With r²SCAN molecular dynamics, we obtain for the recoil ejection of Nb from the surface of Nb(100) without adsorbates (topmost Nb atom kicked along the outward surface normal, bonded by 9 Nb-Nb bonds, 0.87 nm² supercell, T = 0 K) (remark: not checked against measurements) an estimated asymptotic outward kinetic energy of Nb for an initial recoil energy of 7.7 eV of 0.36 eV and an estimated asymptotic outward kinetic energy of Nb for an initial recoil energy of 10.01 eV of 2.72 eV.